Computed values

formula, theory, "R(Ba-O), central atom-ligand [Å]", IAO net atomic charge on the central barium atom [e], Q_Bader of the central Ba [e]
gaseous Ba(OH)2, PBE0-D3(BJ), 2.255, 1.96, 1.61